DFT results

With GGA-PBEsol, we obtain for PbSeS [P2/m] (1 + 1 superlattice) a median energy of the optical transitions of 2.583 eV.